Calculated properties

crystal  method  remark  ΔV<sub>T</sub> [V]  added thickness [angstrom]  energy per cation relative to the crystalline oxide [eV]
amorphous SiO<sub>2</sub>/largely crystalline HfO<sub>2</sub> with a mixed oxide layer of 75% Nb and 25% Be  r2SCAN  a learned potential made the glass  -0.161  2.816  0.169
amorphous SiO2/largely crystalline HfO2 with an oxide layer of Ge, at 10.9×10¹⁴ cations/cm²  r2SCAN  a learned potential made the glass; this method failed its lab check  -0.323  4.020  0.393
amorphous SiO2/largely crystalline HfO2 with an oxide layer of 75% Ga and 25% La  r2SCAN  a learned potential made the glass  -0.151  2.252  0.006
amorphous-SiO<sub>2</sub>/mostly crystalline HfO<sub>2</sub> interface with a layer of lithium oxide  r2SCAN  a learned potential made the glass  -0.852  0.933  -0.666
amorphous SiO2/largely crystalline HfO2 with an oxide layer of 50% Pb and 50% Sr  r2SCAN  a learned potential made the glass  -1.064  2.769  -0.796
amorphous SiO<sub>2</sub>/largely crystalline HfO<sub>2</sub> with a mixed oxide layer of 75% Al and 25% W  r2SCAN  a learned potential made the glass  0.065  2.552  0.353
a-SiO<sub>2</sub>/largely crystalline HfO<sub>2</sub> with a mixed CaO_x–LaO_x layer (50% Ca, 50% La, dose 3.6×10¹⁴ cations/cm²)  r2SCAN  a learned potential made the glass; this method failed its lab check  -0.350  1.269  -0.650
amorphous SiO2/largely crystalline HfO2 with an oxide layer of 50% Mg and 50% Nb, at 10.9×10¹⁴ cations/cm²  r2SCAN  a learned potential made the glass; this method failed its lab check  -0.160  3.581  -0.017
amorphous SiO<sub>2</sub>/largely crystalline HfO<sub>2</sub> with a mixed oxide layer of 50% Mg and 50% U  r2SCAN  a learned potential made the glass  -0.366  2.813  0.257
amorphous SiO2/largely crystalline HfO2 with an oxide layer of 75% Tl and 25% La  r2SCAN  a learned potential made the glass  -1.090  2.703  -0.624
amorphous SiO<sub>2</sub>/largely crystalline HfO<sub>2</sub> with a mixed oxide layer of 75% B and 25% Ba  r2SCAN  a learned potential made the glass  -0.662  2.467  -0.534
amorphous SiO<sub>2</sub>/largely crystalline HfO<sub>2</sub> with a mixed oxide layer of 50% Sc and 50% Sr  r2SCAN  a learned potential made the glass  -0.715  2.294  -0.525
amorphous SiO2/largely crystalline HfO2 with an oxide layer of 75% Al and 25% La  r2SCAN  a learned potential made the glass  -0.220  2.206  0.110
amorphous SiO<sub>2</sub>/largely crystalline HfO<sub>2</sub> with a mixed oxide layer of 75% Ga and 25% Sc  r2SCAN  a learned potential made the glass  0.043  2.085  0.265